At the r2SCAN+rVV10 level, the band of the N-H stretch of weakly hydrogen-bonded NH bonded to two Si (one mode per cell) at the reacting site before the step N-H* + Hf(NMe2)4 → N-Hf(NMe2)3* + HNMe2 on β-Si3N4(0001) with 6.0 NH2 and 6.0 NH per nm² (1.5 nm² cell) shows a mean bond length ⟨r⟩ of the stretching bonds of 1.021 Å, a Cartesian IFC between the bonded atoms in the bond direction of 38.1 eV/Å² and a hydrogen-bonding distance r(H···N) of 2.24 Å.

According to rev-vdW-DF2, the band of the Si-Cl stretch of Cl bonded to Si (mixed with the motion of the slab's own bonds; 2 modes per cell) at the reacting site after the step SiH2Cl2(g) → SiH2Cl* + Cl* (at two bonded surface atoms (bare Si and bare Si)) on otherwise H-passivated (110) surface of Si (1.3 nm² surface cell) (remark: the product may have lower forms) has a mean bond length ⟨r⟩ of the stretching bonds of 2.087 Å.

At the r2SCAN+rVV10 level, the band of the Hf-Cl stretch of Cl bonded to Hf (2 modes per cell) at the reacting site after the step O-H* + HfCl4 → O-HfCl3* + HCl on hydroxylated monoclinic HfO2(001), with 7.6 bridging OH per nm² (1.1 nm² cell) (remark: the product may have lower forms) shows a mean bond length ⟨r⟩ of the stretching bonds of 2.394 Å, a Cartesian IFC between the bonded atoms in the bond direction of 9.3 eV/Å² and a share of the assigned vibration in the band of 76 %.

According to rev-vdW-DF2, the band of the antisymmetric Zn-F stretch of F bonded to two Zn (mixed with the antisymmetric Zn-O stretch of O bonded to four Zn; the lower in wavenumber of 2 such; 4 modes per cell) on fluorinated wurtzite ZnO(10-10), with 11.9 F per nm² (1.3 nm² surface cell) has a mean bond length ⟨r⟩ of the stretching bonds of 1.953 Å.

At the PBEsol level, the band of the symmetric C-H stretch of CH3 bonded to N (mixed with the C-H stretch of CH2 bonded to C and N; the higher in wavenumber of 2 such; one mode per cell) at the reacting site after the step Ge-H* + Hf(NEtMe)4 → Ge-Hf(NEtMe)3* + HNEtMe on Ge(100)-(2×1), with one H on each dimer atom (1.3 nm² cell) (remark: the product may have lower forms) shows a mean bond length ⟨r⟩ of the stretching bonds of 1.110 Å.

According to PBEsol, the band of the Si-O stretch of OH bonded to Si (mixed with the motion of the slab's own bonds; 2 modes per cell) at the reacting site after the step Hf-O-H* + SiCl4 → Hf-O-SiCl3* + HCl (earlier: HfCl4 binds at O-H and loses Cl as HCl, then H2O replaces the grafted group's Cl with OH, releasing HCl (three times)) on α-cristobalite SiO2(101) with 4.9 single silanols per nm² (1.6 nm² cell) (remark: the product may have lower forms) has a mean bond length ⟨r⟩ of the stretching bonds of 1.623 Å.

At the PBEsol level, the band of the Mo-O stretch of O bonded to Al and Mo (mixed with the bend of OH bonded to two Al; one mode per cell) at the reacting site after the step O-H* + MoCl5 → O-MoCl4* + HCl on hydroxylated α-Al2O3(0001) (15.3 bridging OH/nm²) (1.4 nm² surface cell) (remark: the product may have lower forms) shows a mean bond length ⟨r⟩ of the stretching bonds of 1.711 Å.

At the PBEsol level, the band of the symmetric Ge-H stretch of GeH3 bonded to Si (one mode per cell) at the reacting site after the step GeH4(g) → GeH3* + H* (at the two atoms of one dimer (bare Si and bare Si)) on clean Si0.25Ge0.75(001)-2×1 (2.5 nm² surface cell) (remark: the product may have lower forms) shows a mean bond length ⟨r⟩ of the stretching bonds of 1.538 Å.

At the rev-vdW-DF2 level, the band of the Mo-N stretch of N bonded to two Al and Mo (one mode per cell) at the reacting site after the step MoO2Cl2 → MoO2Cl* + Cl* on bare AlN(10-10) (0.9 nm² cell) (remark: the product may have lower forms) shows a mean bond length ⟨r⟩ of the stretching bonds of 1.837 Å.

According to rev-vdW-DF2, the band of the N-H stretch of hydrogen-bonded NH bonded to two Si (mixed with the O-H stretch of hydrogen-bonded OH bonded to Si; the higher in wavenumber of 2 such; one mode per cell) on a-Si2N2O surface (1.7 NH2 nm⁻², 3.4 OH nm⁻², 3.4 NH nm⁻²) (1.2 nm² surface cell) (remark: one small patch, and a learned potential made the glass) has a mean bond length ⟨r⟩ of the stretching bonds of 1.018 Å.

According to r2SCAN+rVV10, the band of the symmetric Hf-Cl stretch of Cl bonded to Hf (one mode per cell) at the reacting site after the step O-H* + HfCl4 → O-HfCl3* + HCl on (111)-oriented bixbyite In2O3 with a hydroxylated surface (bridging OH: 3.4 nm⁻²) (1.8 nm² surface cell) (remark: the product may have lower forms) has a mean bond length ⟨r⟩ of the stretching bonds of 2.401 Å and a Cartesian IFC between the bonded atoms in the bond direction of 10.0 eV/Å².

According to PBEsol, the band of the Ga-H stretch of GaH bonded to three N (one mode per cell) at the reacting site after the step H2(g) → H* + H* (at an adatom and the nearest rest atom (bare Ga and bare Ga)) on clean GaN(0001)-2×2 with Ga adatoms (1.0 nm² cell) (remark: the product may have lower forms) has a mean bond length ⟨r⟩ of the stretching bonds of 1.557 Å.

According to r2SCAN+rVV10, the band of the Si-O stretch of O bonded to Si and two Zr (mixed with the skeletal bend at Si bonded to three C and O; one mode per cell) at the reacting site after the step O-H* + SiMe3(NMe2) → O-SiMe3* + HNMe2 on hydroxylated m-ZrO2(-111) (4.5 μ-OH per nm²) (1.3 nm² surface cell) (remark: the product may have lower forms) has a mean bond length ⟨r⟩ of the stretching bonds of 1.654 Å, a Cartesian IFC between the bonded atoms in the bond direction of 21.6 eV/Å² and a share of the assigned vibration in the band of 57 %.

At the rev-vdW-DF2 level, the band of the antisymmetric C-H stretch of CH3 bonded to Si (6 modes per cell) at the reacting site after the step Si-H* + SiMe3(NMe2) → Si-SiMe3* + HNMe2 on Si0.5Ge0.5(100)-(2×1), with one H on each dimer atom (1.2 nm² cell) (remark: one random arrangement of the alloy; the product may have lower forms) shows a mean bond length ⟨r⟩ of the stretching bonds of 1.103 Å.

At the r2SCAN+rVV10 level, the band of the O-H stretch of weakly hydrogen-bonded OH bonded to Sn (6 modes per cell) on hydroxylated rutile SnO2(110), with 4.7 terminal OH and 4.7 bridging OH per nm² (1.3 nm² surface cell) shows a mean bond length ⟨r⟩ of the stretching bonds of 0.969 Å, a Cartesian IFC between the bonded atoms in the bond direction of 47.1 eV/Å² and a hydrogen-bonding distance r(H···O) of 2.43 Å.